{"compound": "Li5InB4", "space_group": "P2/m", "method": "linear response in LDA", "maximum Stoner factor": 0.34}